Simulation summary

Within r2SCAN+U+rVV10, Co3H4O9Si2 (No. 157) is found to have an electron mass (in the ab plane) of 0.46 m_e and an electron mass (along c) of 0.52 m_e. C4H10O6Zn (zinc acetate dihydrate) (No. 15) was studied in r2SCAN+rVV10, where its electron mass (along b) equals 2.5 m_e, its electron mass (at 9° from [10−1]) equals 9.0 m_e and its electron mass (along [101]) equals 13 m_e. Tl2SeBr2Cl4 (I4/m) was studied in r2SCAN+rVV10, where its electron mass (in the ab plane) equals 0.61 m_e and its electron mass (along c) equals 0.38 m_e. TeS2 (tellurium disulfide) (No. 166) was studied in r2SCAN+rVV10, where its electron mass (in the ab plane) equals 0.15 m_e and its electron mass (along c) equals 0.65 m_e. Mo2O3 (molybdenum(III) oxide) (No. 167) was studied in r2SCAN+U, where its electron mass (in the ab plane) equals 2.4 m_e and its electron mass (along c) equals 1.6 m_e. Br4K2RbTl (No. 10) was studied in r2SCAN+rVV10, where its electron mass (along b) equals 0.43 m_e, its electron mass (at 5° from the normal to the ab plane) equals 0.61 m_e and its electron mass (at 5° from a) equals 1.4 m_e. KNiH9C2O10 (P-1) was studied in r2SCAN+U, where its electron mass (at 2° from [1−10]) equals 7.4 m_e, its electron mass (at 7° from [11−1]) equals 22 m_e and its electron mass (at 2° from [101]) equals 40 m_e. Within r2SCAN, FO2PbSc (No. 99) is found to have an electron mass (in the ab plane) of 0.44 m_e and an electron mass (along c) of 0.32 m_e. Within r2SCAN+rVV10, Cl4InLi (No. 12) is found to have an electron mass (along b) of 0.42 m_e, an electron mass (at 20° from c) of 0.51 m_e and an electron mass (at 20° from the normal to the bc plane) of 0.75 m_e. Cs3ScNp2S6 (C2/m) was studied in r2SCAN+rVV10, where its electron mass (along a) equals 0.37 m_e, its electron mass (along b) equals 0.37 m_e and its electron mass (normal to the ab plane) equals 11 m_e. Within r2SCAN+rVV10, Cl6Cs5Na (No. 12) is found to have an electron mass (at 9° from [101]) of 0.43 m_e, an electron mass (at 8° from [10−1]) of 0.45 m_e and an electron mass (along b) of 0.47 m_e. CdCsLaO3 (No. 11) was studied in r2SCAN, where its electron mass (at 23° from [101]) equals 0.57 m_e, its electron mass (at 5° from [10−1]) equals 0.72 m_e and its electron mass (along b) equals 0.75 m_e. Cs2Co2PdSe4 (Fmmm) was studied in r2SCAN+rVV10, where its electron mass (along a) equals 0.76 m_e, its electron mass (along b) equals 2.3 m_e and its electron mass (along c) equals 2.3 m_e. F4Fr2O2Os (No. 12) was studied in r2SCAN, where its electron mass (along b) equals 2.5 m_e, its electron mass (at 18° from the normal to the ab plane) equals 18 m_e and its electron mass (at 18° from a) equals 28 m_e. ZrP2O7 (zirconium pyrophosphate) (No. 14) was studied in r2SCAN, where its electron mass (at 9° from a) equals 1.3 m_e, its electron mass (at 9° from the normal to the ab plane) equals 2.4 m_e and its electron mass (along b) equals 3.2 m_e. Within r2SCAN+rVV10, Tl(NO3)3·3H2O (No. 148) is found to have an electron mass (in the ab plane) of 1.2 m_e and an electron mass (along c) of 1.6 m_e.